Calculations on the (100) face of Bi1 Ca2 Pd2 (P4/mbm) (t_film = 7.8 Å) with v2-sregTM yield a WF of 3.0 eV.
Calculations on Ge substituting for Ga (site 2 of 2) in Ga3Al2As5 (I-4m2) (1 in 9) with DFT (r2SCAN) yield an a-axis length of 4.030 Å, a c lattice constant of 28.41 Å, an avg. dopant–NN distance (4 neighbors) of 2.522 Å and a relative change in volume per atom of 1.103 %.
With DFT (r2SCAN), we obtain for Zn5In2Se8 (I-4m2) a volume per atom of 25 A^3/atom.
With hybrid DFT (HSE06), we obtain for a manganese-for-tungsten substitution in scheelite-type BaWO4 (1 out of 4) a calculated occupied-unoccupied gap of 2.080 eV, a net spin magnetisation per cell of 1 μB and a largest atomic spin magnetic moment of 0.947 μB.